compound & symmetry & case & method & shortest O-Si distance [Å] & distance of O from the nearest ideal Nb site (a vacated one) [Å] \\
\hline
NbSi2 (niobium disilicide) & P6222 & V_Nb–O complex, O at a site neighboring 3 Si & r2SCAN & 1.76 & 1.37 \\